1. ZrTa2Au [Ama2]: RPBE (remark: doubtful: it includes the strain energy of another functional's geometry) ΔE_mix vs. Pm-3n Zr3Au and Pm-3n Ta3Au 0.266 meV/atom